Simulation summary

monoclinic Cd3Hg9S10Se2 (space group Pm) was studied in DFT-r2SCAN, where its enthalpy of formation equals -0.34 eV per atom. monoclinic Sc6AlN7 (space group C2/m) was studied in DFT-HSE06, where its enthalpy of formation equals -1.93 eV per atom. orthorhombic Bi2Al4O9 (space group Pbam) was studied in DFT-HSE06, where its enthalpy of formation equals -2.50 eV per atom. monoclinic Au8InSn2 (space group C2/m) was studied in DFT-HSE06 (remark: doubtful: it includes the strain energy of another functional's geometry), where its enthalpy of formation equals -0.04 eV per atom. Within DFT-HSE06, Sr2Ca2SiGe3N4 (space group Pm) (remark: doubtful: it includes the strain energy of another functional's geometry) is found to have an enthalpy of formation of -0.59 eV per atom. AgAuS2 (space group P21/c) was studied in rev-vdW-DF2 (remark: doubtful: it includes the strain energy of another functional's geometry), where its enthalpy of formation equals -0.12 eV per atom. Within DFT-r2SCAN, orthorhombic CsYLuBr7 (space group Amm2) is found to have an enthalpy of formation of -2.21 eV per atom. Pt10CdSbSi2 (space group I4/mmm) was studied in rMS-RPBEl, where its enthalpy of formation equals -0.47 eV per atom. monoclinic RuPd3Si3Ge (space group Pm) was studied in vdW-DF-cx, where its enthalpy of formation equals -0.50 eV per atom. Within DFT-r2SCAN, Sr2Pd2Au2As2BiSb (space group Imma) is found to have an enthalpy of formation of -0.65 eV per atom. Within MS0, orthorhombic Au4In2SnSb (space group Pmm2) is found to have an enthalpy of formation of -0.23 eV per atom. Within DFT-PBEsol, cubic ZrPdNiSn (space group F-43m) is found to have an enthalpy of formation of -0.63 eV per atom.